Computed values

[r²SCAN+rVV10] cubic nickel monoaluminide (110) with a fcc aluminum(110) overlayer, fit 2: interface separation energy = 2.38 J/m2, shortest film–substrate distance = 2.46 Å, Φ(Al) − Φ(NiAl) = -0.612 eV
[r²SCAN+rVV10 with HSE06 band edges] MoSeS on MoS2: conduction-band edge of MoSeS above that of MoS2 = -0.198 eV
[r²SCAN+rVV10] cubic BaMoO3(100) with a tetragonal yttrium disilicide (001) overlayer: interface separation energy = 2.35 J/m2, shortest film–substrate distance = 1.88 Å, Φ(YSi2) − Φ(BaMoO3) = 1.31 eV
[r²SCAN+rVV10] Im-3m Mo(100) on Fm-3m NbC(100): interface separation energy = 5.63 J/m2, shortest film–substrate distance = 2.07 Å, Φ(Mo) − Φ(NbC) = 0.152 eV
[r²SCAN+rVV10] rhombohedral AgScO2(01-12) with a bcc tantalum(100) overlayer: shortest film–substrate distance = 2.04 Å, interfacial dipole energy = 1.30 eV
[a dielectric-dependent hybrid with spin–orbit coupling] interface of potassium tantalate with KSb0.5Ta0.5O3 on a (001) YInO3 substrate: valence-band edge of KTaO3 above that of KSb0.5Ta0.5O3 = 0.296 eV, calculated Eg(KTaO3) = 3.73 eV, calculated Eg(KTa0.5Sb0.5O3) = 4.79 eV
[r²SCAN+rVV10] I-4 Ni3P(110) on P-3m1 Ag2BaS2(10-11), fit 2 (remark: this method failed a lab check: work of separation): interface separation energy = 1.03 J/m2
[r²SCAN+rVV10] cubic cesium lead fluoride (110) with a CsCl-type thorium monotelluride (110) overlayer: shortest film–substrate distance = 2.16 Å, interfacial dipole energy = -0.548 eV